According to optB88-vdW, AlN has an electron effective mass of 0.32 m_e. At the DFT (PBEsol) level, HfZr3Ni4Sn4 in P-43m shows an electron effective mass of 0.52 m_e. According to AM05, chalcopyrite-type LiN$_{2}$P (+1% [100] uniaxial strain) has an electron effective mass of 0.46 m_e. At the WC level, OZn in F$\bar{4}$3m ((001) plane strained biaxially by +1%) shows an electron effective mass of 0.11 m_e. Measurements on unstrained OZn (P63mc) find an electron mass of 0.27 m_e (mean value). According to DFT (PBE), T2-Al$_{2}$C$_{2}$Mg (2 GPa) has an electron effective mass of 0.36 m_e. At the DFT (PBEsol) level, ordered Ba$_{0.75}$Sr$_{0.25}$Cl$_{2}$ in Pm$\bar{3}$m shows an electron effective mass of 0.61 m_e. At the AM05 level, GeSi3 in P3m1 (+0.8% biaxial strain in the (0001) plane) shows an electron effective mass of 0.28 m_e. According to DFT (r2SCAN), MgPb$_{2}$Se$_{2}$Te in I4/mmm has an electron effective mass of 0.20 m_e. According to PBEsol+D3, AuCs in Pm$\bar{3}$m (-3.6% [001] uniaxial strain) has an electron effective mass of 0.22 m_e. At the DFT-LDA level, AlIn$_{2}$N$_{3}$ in P3m1 shows an electron effective mass of 0.08 m_e. According to GFN1-xTB (tight binding), 3C-CSi (+2% [110] uniaxial strain) (remark: doubtful: the result may have an error that comes from the set-up or the analysis) has an electron effective mass of 0.44 m_e. Experimentally, unstrained CSi (zincblende, F-43m) has an electron mass of 0.31 m_e. At the mBJ level, cristobalite-type AsBO$_{4}$ (5 GPa) shows an electron effective mass of 0.88 m_e. According to DFT (PBE), ordered AlP$_{0.75}$As$_{0.25}$ in R3m has an electron effective mass of 0.34 m_e. At the TASK level, C$_{2}$HfSi in P3m1 shows an electron effective mass of 0.33 m_e. According to PBE+D3(BJ), B$_{2}$NP in Amm2 (remark: doubtful: the gap is so narrow that the bands may be inverted) has an electron effective mass of 0.59 m_e. According to DFT (PBE), ordered Mg$_{0.5}$Zn$_{0.5}$Se in P3m1 ((0001) plane strained biaxially by -1.5%) has an electron effective mass of 0.14 m_e.